Task: estimate the rVV10 result for a Mg_As center in AsOF (P21/c, no. 14) (on 1 of 8 sublattice sites).
Answer: total magnetic moment per cell 1 μB and largest atomic spin magnetic moment 0.200 μB

Q: What does DFT (r2SCAN) give for CuSbSe (Pnma)?
A: The atomic volume is 24.8 Å³/atom.

Task: estimate the DFT (r2SCAN) result for the (101) facet of Rh4CoAl5 (P4/mmm, no. 123) (11.6 Å thick film).
Answer: largest atomic spin magnetic moment 0.963 μB, mean density of states in a window of roughly ±0.2 eV centred on EF 0.402 states/eV per atom and spin polarization near the Fermi level 15.90 %

Q: What does hybrid DFT (HSE06) give for Cs3ScF6 (Fm-3m, no. 225)?
A: The atomic volume is 22.8 Å³/atom.

Q: What does DFT (r2SCAN) give for La2PdAu3Ge4 (P4mm, no. 99)?
A: The cell parameter a is 4.465 Å and the unit cell dimension c is 10.34 Å.

Q: What does DFT (r2SCAN) give for the (001) facet of Co2Cu2Al (I4/mmm, no. 139) (7.1 Å thick film) (remark: doubtful)?
A: The work function φ is 4.49 eV.

Task: estimate the HSE12s result for RbBeCl3 (Cmc21, no. 36).
Answer: computed direct band gap 6.783 eV

Q: What does MS1 give for a Na_K center (next to 3 Bi and 6 K) in RbK2Bi (P-6m2, no. 187) (on 1 of 12 sublattice sites)?
A: The computed largest Eg near the Fermi energy is 0.236 eV and the computed electronic gap between occupied and empty levels is 0.236 eV.

Task: estimate the DFT (r2SCAN) result for the (100) facet of CaRhPtGa2 (P4/nmm, no. 129) (8.5 Å thick film).
Answer: computed bandgap energy 0.00 eV

Task: estimate the BEEF-vdW result for Au substituting for Ta (site 2 of 2) in 4Hb-TaSe2 (P63/mmc) (1 in 12).
Answer: mean density of states in a window of roughly ±0.4 eV centred on EF 0.584 states/eV per atom

Task: estimate the OFR2 result for a V_Zr^{0} center in LiZrPtGa (F-43m, no. 216) (calculated in a cell of 32 atoms) (remark: doubtful: the cell isn't fully relaxed).
Answer: computed largest Eg near the Fermi energy 1.004 eV and computed electronic gap between occupied and empty levels 0.000 eV

Task: estimate the DFT (PBEsol) result for the (10-10) facet of Hf2CuZn6 (P-3m1, no. 164) (9.2 Å thick film).
Answer: work function φ 4.00 eV

Q: What does DFT (LDA) give for the (10-11) facet of Ni2Se3 (R-3c, no. 167) (5.0 Å thick film)?
A: The mean density of states in a window of roughly ±0.2 eV centred on EF is 0.774 states/eV per atom.

Task: estimate the DFT (PBEsol) result for YPt2Al (P63/mmc, no. 194).
Answer: E_f -1.17 eV atom⁻¹

Q: What does DFT (r2SCAN) give for A15 Cr3Ir?
A: The mean density of states in a window of roughly ±0.4 eV centred on EF is 1.307 states/eV per atom.

Q: What does DFT (LDA) give for a V_Ni^{0} center (next to 12 Ni) in Ni7Sn (Fm-3m, no. 225) (calculated in a cell of 32 atoms)?
A: The mean density of states in a window of roughly ±0.4 eV centred on EF is 1.451 states/eV per atom, the spin polarization near the Fermi level is -32.12 %, the total magnetic moment per cell is 9.35 μB and the largest atomic spin magnetic moment is 0.532 μB.